DFT results

Compound & System & Functional & Remark & Anion switching displacement relative to the cations (mean) [Å] & Average dynamical charge per anion along the switching path [e] \\
\hline
polar o-phase HfO$_2$ (Pca2_1) doped with Mg on 3.12% of cation sites, with 1.56% of the O sites vacant for charge compensation and a further 1.56% vacant uncompensated & zero stress, one Hf$_{31}$MgO$_{62}$ SQS supercell, coherent switching, oxygen moving across the cation planes, Pbcm pathway & r²SCAN+rVV10 & - & 0.703 & -2.02 \\
polar orthorhombic ZrO$_2$ with Ti substituting for 12.5% of the cations & (001) film with ε$_{xx}$ = ε$_{yy}$ = -2% in the film plane, one Zr$_{28}$Ti$_4$O$_{64}$ SQS supercell, all polar units switched together via the tetragonal phase & r²SCAN+rVV10 & - & 0.615 & -2.05 \\
In-substituted polar orthorhombic HfO$_2$ with In on 6.25% of cation sites and 1.56% of the O sites vacant to compensate it & (001) epitaxial film, biaxial strain of -2%, alloy modelled by one Hf$_{30}$In$_2$O$_{63}$ SQS, spatially uniform switching where the spacer layers turn polar and the polar layers turn into spacers & r²SCAN+rVV10 & - & 0.567 & -2.02 \\
Zn-W co-doped wurtzite GaN with 6.25% Zn and 2.08% W on the cation sites & unstressed, one Ga$_{44}$Zn$_3$WN$_{48}$ SQS, uniform polarity inversion across the flat-layer hexagonal state & r²SCAN+rVV10 & - & 1.273 & -2.98 \\
Pca2₁ ZrO$_2$ with Sr on 3.12% and Nb on 6.25% of the cation sites & zero stress, one Zr$_{29}$Nb$_2$SrO$_{64}$ SQS supercell, coherent switching, oxygen moving across the cation planes, Pbcm pathway & r²SCAN+rVV10 & - & 0.697 & -2.02 \\
Be-Si co-doped wurtzite GaN with 8.33% Be and 8.33% Si on the cation sites & unstressed, one Ga$_{40}$Be$_4$Si$_4$N$_{48}$ SQS, uniform polarity inversion across the flat-layer hexagonal state & r²SCAN+rVV10 & - & 1.249 & -2.98 \\
wurtzite ZnO with Li on 8.33% of the cation sites and Al on 8.33% of the cation sites & stress-free, one quasi-random Zn40Li4Al4O48 cell, uniform polarization reversal through the layered hexagonal structure & r²SCAN+rVV10 & - & 1.212 & -2.01 \\
polar orthorhombic ZrO$_2$ with Sn substituting for 6.25% of the cations & (001) film with ε$_{xx}$ = ε$_{yy}$ = 0% in the film plane, one Zr$_{30}$Sn$_2$O$_{64}$ SQS supercell, all polar units switched together via the tetragonal phase & r²SCAN+rVV10 & - & 0.559 & -1.96 \\
polar orthorhombic (Pca21) Hf0.5Zr0.5O2 with Sr on 3.12% of the cation sites and compensating vacancies on 1.56% of the O sites & (111) film at -2% biaxial strain, one quasi-random Zr16Hf15SrO63 cell, uniform polarization reversal through the tetragonal structure & r²SCAN+rVV10 & the tetragonal structure is distorted & 0.556 & -1.97 \\
Sc-substituted polar orthorhombic Hf$_{0.5}$Zr$_{0.5}$O$_2$ with Sc on 12.5% of cation sites and 3.12% of the O sites vacant to compensate it & (001) epitaxial film, biaxial strain of +2%, alloy modelled by one Hf$_{14}$Zr$_{14}$Sc$_4$O$_{62}$ SQS, spatially uniform switching where the spacer layers turn polar and the polar layers turn into spacers & r²SCAN+rVV10 & - & 0.441 & -1.87 \\
wurtzite Al$_{0.67}$Sc$_{0.33}$N co-doped with Ti on 8.33% of cation sites and C on 8.33% of anion sites & unstressed, one Al$_{28}$Sc$_{16}$Ti$_4$C$_4$N$_{44}$ SQS, uniform polarity inversion across the flat-layer hexagonal state & r²SCAN+rVV10 & - & 0.939 & -3.13 \\
La-substituted polar orthorhombic ZrO$_2$ with La on 6.25% of cation sites and 1.56% of the O sites vacant to compensate it & ε = +2% (biaxial), (001) film, Zr$_{30}$La$_2$O$_{63}$ SQS supercell, uniform P reversal, oxygen moving across the cation planes via a Pbcm structure & r²SCAN+rVV10 & - & 0.748 & -2.08 \\
Pca2₁ HfO$_2$ with Sr on 6.25% and Nb on 12.5% of the cation sites & zero stress, one Hf$_{26}$Nb$_4$Sr$_2$O$_{64}$ SQS supercell, coherent switching, oxygen moving across the cation planes, Pbcm pathway & r²SCAN+rVV10 & - & 0.750 & -2.02 \\
Gd-substituted polar orthorhombic HfO$_2$ with Gd on 6.25% of cation sites and 1.56% of the O sites vacant to compensate it & (001) epitaxial film, biaxial strain of +2%, alloy modelled by one Hf$_{30}$Gd$_2$O$_{63}$ SQS, spatially uniform switching where the spacer layers turn polar and the polar layers turn into spacers & r²SCAN+rVV10 & - & 0.488 & -1.86 \\